Compound	Space group	Functional	Closest interlayer contact distance [Å]
CrSbS3	P21/m, #11	r2SCAN+rVV10	3.71
AsP3	Cm, #8	r2SCAN+rVV10	3.70
V3SBr4Cl3	Cm, #8	r2SCAN+U+rVV10	3.70
ZrTe5	Cmcm	r2SCAN+rVV10	4.25
Eu2GeI6	P-31m	r2SCAN+rVV10	4.21
Sc2IBr3	C2/m, #12	r2SCAN+rVV10	3.71
PtS2O6F2	P-3, #147	r2SCAN+rVV10	2.93
TlBrF	Pm, #6	r2SCAN+rVV10	3.28